DFT results

compound	symmetry	system	theory	strain energy per atom [meV per atom]	longitudinal stress in uniaxial tension (+) or compression (−) [GPa]
MgScIr4	F-43m	under uniaxial strain of -1% in the [111] direction	PET-OMat-S (machine-learned potential)	1.516	-2.913